gas-phase ligand exchange Pt(CH3)2(cod) + BH3 → PtH(CH3)(cod) + BH2CH3, cod: 1,5-cyclooctadiene | ωB97X-D3(BJ) | internuclear separation of the reacting Pt–C bond in the first reactant: 2.06 Å | Mayer bond order of the reacting Pt-C bond in the first reactant: 0.93 | Hirshfeld atomic charge on platinum in reactant 1: 0.36 e | separation between the B and H atoms of the second reactant's reacting bond: 1.20 Å | MBO of the reacting B–H bond in reactant 2: 0.98 | q_Hirshfeld(B) in reactant 2: 0.18 e
gaseous Pt(CO)2, name: dicarbonylplatinum | ωB97X-D3(BJ) | r(Pt-C) (center to ligand): 1.916 Å | C–Pt–C angle: 174 deg
the transition state of the gas-phase ligand exchange Pt(MeCp)(CH3)3 + BCl3 → Pt(MeCp)(CH3)2Cl + BCl2CH3, singlet path | ωB97X-D3(BJ) | breaking Pt–C bond length: 3.04 Å | Mayer bond order (MBO) of the Pt–C bond being broken: 0.13 | breaking B–Cl bond length: 1.92 Å | Mayer bond order (MBO) of the B–Cl bond being broken: 0.88 | length of the forming Pt–Cl bond: 3.03 Å | Mayer's bond order for the nascent platinum-chlorine bond: 0.27
an intermediate of the gas-phase ligand exchange Pt(CH3)3Cp + AlH3 → PtH(CH3)2Cp + AlH2(CH3), singlet, with both the old and the new bonds | ωB97X-D3(BJ) | d(Pt–C) for the bond broken by the reaction: 2.30 Å | Mayer bond order of the Pt–C bond broken in the reaction: 0.41 | d(Al–H) for the bond broken by the reaction: 1.80 Å | Mayer bond order of the Al–H bond broken in the reaction: 0.36 | distance between the Pt and H atoms that become bonded in the reaction: 1.68 Å | MBO(Pt–H) for the bond formed during the reaction: 0.50
product complex of the gas-phase ligand exchange Pt(MeCp)(CH3)3 + AlI3 → Pt(MeCp)(CH3)2I + Al(CH3)I2, in the singlet electronic state | ωB97X-D3(BJ) | d(Pt–C) for the bond broken by the reaction: 5.77 Å | Mayer bond order of the Pt–C bond broken in the reaction: 0.00 | d(Al–I) for the bond broken by the reaction: 2.65 Å | Mayer bond order of the Al–I bond broken in the reaction: 0.66 | distance between the Pt and I atoms that become bonded in the reaction: 2.60 Å | MBO(Pt–I) for the bond formed during the reaction: 0.62
the gas-phase ligand exchange Pt(CH3)3Cp + AlH3 → PtH(CH3)3 + AlH2Cp | ωB97X-D3(BJ) | internuclear separation of the reacting Pt–C bond in the first reactant: 2.32 Å | Mayer bond order of the reacting Pt-C bond in the first reactant: 1.37 | Hirshfeld atomic charge on platinum in reactant 1: 0.49 e | separation between the Al and H atoms of the second reactant's reacting bond: 1.59 Å | MBO of the reacting Al–H bond in reactant 2: 0.95 | q_Hirshfeld(Al) in reactant 2: 0.49 e
transition state of the gas-phase ligand exchange Pt(MeCp)(CH3)3 + Al(CH3)2Cl → Pt(MeCp)(CH3)2Cl + Al(CH3)3, step 2 of 2 on the singlet surface | ωB97X-D3(BJ) | d(Pt–C) for the bond broken by the reaction: 3.75 Å | Mayer bond order of the Pt–C bond broken in the reaction: 0.00 | d(Al–Cl) for the bond broken by the reaction: 2.35 Å | Mayer bond order of the Al–Cl bond broken in the reaction: 0.56 | distance between the Pt and Cl atoms that become bonded in the reaction: 2.42 Å | MBO(Pt–Cl) for the bond formed during the reaction: 0.46
gas-phase formation of Pt(CH2CHCH2)(HCOO) and CH3CHCH2 from Pt(CH2CHCH2)2 and HCOOH by protonolysis | ωB97X-D3(BJ) | internuclear separation of the reacting Pt–C bond in the first reactant: 2.11 Å | Mayer bond order of the reacting Pt-C bond in the first reactant: 1.77 | Hirshfeld atomic charge on platinum in reactant 1: 0.27 e | separation between the H and O atoms of the second reactant's reacting bond: 0.97 Å | MBO of the reacting H–O bond in reactant 2: 0.95
gas-phase ligand exchange Pt(MeCp)(CH3)3 + Al(CH3)3 → Pt(CH3)4 + Al(MeCp)(CH3)2 | ωB97X-D3(BJ) | internuclear separation of the reacting Pt–C bond in the first reactant: 2.31 Å | Mayer bond order of the reacting Pt-C bond in the first reactant: 1.36 | Hirshfeld atomic charge on platinum in reactant 1: 0.49 e | separation between the Al and C atoms of the second reactant's reacting bond: 1.96 Å | MBO of the reacting Al–C bond in reactant 2: 1.05 | q_Hirshfeld(Al) in reactant 2: 0.59 e
gaseous PtMe⁻, singlet, anion of: methylplatinum | ωB97X-D3(BJ) | platinum–carbon distance: 1.961 Å
gas-phase ligand exchange Pt(MeCp)(CH3)3 + SiH2Cl2 → PtH(MeCp)(CH3)2 + SiHCl2CH3 | ωB97X-D3(BJ) | internuclear separation of the reacting Pt–C bond in the first reactant: 2.05 Å | Mayer bond order of the reacting Pt-C bond in the first reactant: 0.95 | Hirshfeld atomic charge on platinum in reactant 1: 0.49 e | separation between the Si and H atoms of the second reactant's reacting bond: 1.47 Å | MBO of the reacting Si–H bond in reactant 2: 0.94 | q_Hirshfeld(Si) in reactant 2: 0.35 e
product complex of the gas-phase protolysis Pt(CH3)2(cod) + HCOOH → Pt(HCOO)(CH3)(cod) + CH4, singlet; cod: 1,5-cyclooctadiene | ωB97X-D3(BJ) | d(Pt–C) for the bond broken by the reaction: 3.94 Å | Mayer bond order of the Pt–C bond broken in the reaction: 0.05 | d(H–O) for the bond broken by the reaction: 3.89 Å | Mayer bond order of the H–O bond broken in the reaction: 0.00 | distance between the Pt and O atoms that become bonded in the reaction: 2.06 Å | MBO(Pt–O) for the bond formed during the reaction: 0.58
the product complex of the gas-phase protolysis Pt(MeCp)(CH3)3 + HCOOH → Pt(HCOO)(CH3)3 + MeCpH, singlet; MeCpH: 1-methylcyclopentadiene | ωB97X-D3(BJ) | d(Pt–C) for the bond broken by the reaction: 2.54 Å | Mayer bond order of the Pt–C bond broken in the reaction: 0.45 | d(H–O) for the bond broken by the reaction: 4.07 Å | Mayer bond order of the H–O bond broken in the reaction: 0.00 | distance between the Pt and O atoms that become bonded in the reaction: 2.24 Å | MBO(Pt–O) for the bond formed during the reaction: 0.59